DFT results

Ni2Pt3 (P4/m)
functional: DFT-r2SCAN
relative increase in magnetic moments upon 1% volume expansion: 1.14 %